Computed values

the gas-phase dissociative electron attachment e⁻ + Mg(CF3)Cl → MgCl⁻ + CF3; B2GP-PLYP-D3(BJ)//ωB97X-D3(BJ) (remark: not checked against measurements); thermodynamic threshold energy at 0 K 1.21 eV
gas-phase reaction SiMe(OMe)3 → SiHMe(OMe)2 + HCHO; ωB97M-V//PBE0-D3(BJ) (remark: not checked against measurements); ΔH^‡(298 K), single step 302.8 kJ/mol; single-step Gibbs free energy barrier at 298 K and 1 bar 309 kJ/mol; single-step Gibbs free energy barrier at 500 K and 1 bar 312 kJ/mol; single-step Gibbs free energy barrier at 700 K and 1 bar 314 kJ/mol
Cl atom loss from gaseous GaCl2(AsH3) to form GaCl(AsH3); ωB97M-V//ωB97X-D3(BJ) (remark: not checked against measurements); bond dissociation energy at 0 K 2.19 eV
amorphous InGaZnO4 of low density (5.24 g/cm³), O atom (bonded to 1 In, 1 Ga and 2 Zn; 2.87 Å from the defect) at an O vacancy (charge +2; the missing O was bonded to 1 In, 1 Ga and 2 Zn; nearest metals In at 2.3 Å, Zn at 2.4 Å, Zn at 2.5 Å, Ga at 2.8 Å and Zn at 3.4 Å); HSE06 on r²SCAN geometries (remark: such values missed their lab check; a learned potential made the glass); ¹⁷O quadrupole coupling constant (C_Q) 3.37 MHz
reaction Pt(MeCp)(CH3)3(g) + 2 SiH3Cl(g) → PtSi(s) + cyclo[C(CH2)CHCHCHCH](g) + SiCl2(g) + 3/2 C2H4(g) + 5 H2(g); optB88-vdW//rev-vdW-DF2 (remark: this method missed its lab check, putting depositions too far uphill); electronic reaction energy ΔEr 1.46 eV; reaction Gibbs energy at 200 °C with all gaseous species at partial pressures of 1 bar -2.40 eV; reaction Gibbs energy at 300 °C with all gaseous species at partial pressures of 1 bar -3.07 eV; reaction Gibbs energy at 400 °C with all gaseous species at partial pressures of 1 bar -3.74 eV
gas-phase dissociative electron attachment e⁻ + HfCp(NH2) → HfCp + NH2⁻; B2GP-PLYP-D3(BJ)//ωB97X-D3(BJ) (remark: not checked against measurements; spin-contaminated); thermodynamic threshold energy at 0 K 3.88 eV
one Sb atom on free-standing monolayer GaS with one S vacancy in the upper face, where it lands from below; r²SCAN+rVV10; electrons lost by Sb according to Bader charge analysis 0.04 e; m_Hirshfeld(Sb) 2.79 Bohr magnetons; M_tot 3 Bohr magnetons; nearest-neighbour Sb–S distance 3.82 angstrom
reaction Ir(acac)(CO)2* + O* → Ir(CH3C(O)CC(CH3)O)(CO)2* + OH* on Ir(111) precovered with 7.4 O per nm², 1.61 nm² cell, acac: acetylacetonate; rev-vdW-DF2 (remark: this method missed its lab check on clean surfaces' barriers); activation energy Ea (reference: reactants adsorbed separately) 1.68 eV
AlN(10-10), with one F on each top Al and one H on each top N, after replacing 6.5 N per nm² by 3 F each, 0.93 nm² cell; RPBE//r²SCAN+rVV10 (remark: a rebuilt layer, which a real surface needn't reach); vacuum potential energy step change from the unmodified surface, relative to the deep-slab potential -0.58 eV
gas-phase ion-pair formation e⁻ + MoMe6 → MoMe5⁺ (rearranged) + CH3⁻ + e⁻; PBE0-D3(BJ)//ωB97X-D3(BJ) (remark: not checked against measurements); thermodynamic threshold energy at 0 K 7.30 eV
a-InGaZnO (In:Ga:Zn = 4:1:1), In atom (bonded to 6 O; to 5 O without the defect; 2.73 Å from the defect) at an O vacancy holding two H (charge +2; as one H on metal and a hydroxyl; the missing O was bonded to 4 In; nearest metals In at 2.1 Å, In at 2.2 Å, In at 2.3 Å, In at 2.7 Å and In at 3.6 Å); LAK on r²SCAN geometries (remark: such values missed their lab check, which had only other elements; a learned potential made the glass; includes a lasting rearrangement of the glass); nuclear quadrupole interaction constant C_Q(¹¹⁵In) 329 MHz
reaction Rh(acac)(CO)2* + O* → Rh(CO)2* + CH3C(O)2CHC(CH3)O* on Rh(111) precovered with 7.6 O per nm², 1.57 nm² cell, acac: acetylacetonate; RPBE//rev-vdW-DF2 (remark: the layer rearranges into a higher form than its reference, and a lower one may exist; the search may have missed a lower arrangement of the layer; the barrier may be too low, as DFT didn't follow the whole path; DFT didn't follow the whole path); activation energy Ea (reference: reactants adsorbed separately) 2.03 eV